Calculated properties

fluorite-type cobalt disilicide (Fm-3m) (ε_biax = -1.5% in the (110) plane) was studied in vdW-DF2, where its density of electronic states g(E) within roughly 0.2 eV on either side of the Fermi level equals 0.386 states/eV per atom, its mean Fermi speed equals 6.792 10⁵ m/s, its E_strain equals 5.062 meV per atom and its average in-plane stress (σ_xx + σ_yy)/2 (tensile > 0) equals -4.078 GPa. W2MoC2Si (Amm2) was studied in GGA-PBE, where its density of electronic states g(E) within roughly 0.2 eV on either side of the Fermi level equals 0.430 states/eV per atom. CeMgBiSb (P4/nmm) was studied in r²SCAN+rVV10, where its density of electronic states g(E) within roughly 0.2 eV on either side of the Fermi level equals 1.316 states/eV per atom, its spin polarization P close to the Fermi level equals 86.07 % and its largest single-site spin moment (m_max) equals 1.198 μ_B. Within GGA-PBEsol, intermetallic Au3Pd2Cu2Al2 (P3m1) (ε = +1.5% along [0001], all other strain components zero) is found to have a density of electronic states g(E) within roughly 0.2 eV on either side of the Fermi level of 0.346 states/eV per atom, an E_strain of 2.149 meV per atom and a uniaxial stress (+ tensile, − compressive) of 3.067 GPa. Within GGA-PBEsol, Co3Sn2Te2 (R-3m) is found to have a density of electronic states g(E) within roughly 0.2 eV on either side of the Fermi level of 0.780 states/eV per atom. Within r²SCAN, titanium telluride (Ti5Te4) (I4/m) is found to have a density of electronic states g(E) within roughly 0.2 eV on either side of the Fermi level of 0.721 states/eV per atom. intermetallic Ni3Pt (R-3m) was studied in LDA, where its density of electronic states g(E) within roughly 0.2 eV on either side of the Fermi level equals 1.767 states/eV per atom, its mean Fermi speed equals 2.476 10⁵ m/s, its spin polarization P close to the Fermi level equals -75.16 % and its largest single-site spin moment (m_max) equals 0.666 μ_B. GaSb2PAs2 (I-4m2) was studied in GGA-PBE, where its density of electronic states g(E) within roughly 0.2 eV on either side of the Fermi level equals 0.334 states/eV per atom. Within LAK, vacancy-ordered double perovskite Rb2WCl6 (Fm-3m) is found to have a density of electronic states g(E) within roughly 0.2 eV on either side of the Fermi level of 1.210 states/eV per atom. Si4GeC3 (P-43m) (uniaxially strained by -2% along [111]) was studied in PW91 (remark: doubtful), where its density of electronic states g(E) within roughly 0.2 eV on either side of the Fermi level equals 0.100 states/eV per atom. intermetallic Ni3Al4 (C2/m) (uniaxially strained by -2% along [010]) was studied in GGA-PBEsol, where its density of electronic states g(E) within roughly 0.2 eV on either side of the Fermi level equals 0.479 states/eV per atom, its E_strain equals 1.322 meV per atom and its uniaxial stress (+ tensile, − compressive) equals -1.754 GPa. TiS2 (P-3m1) was studied in GGA-PBE, where its density of electronic states g(E) within roughly 0.2 eV on either side of the Fermi level equals 0.179 states/eV per atom and its mean Fermi speed equals 3.359 10⁵ m/s.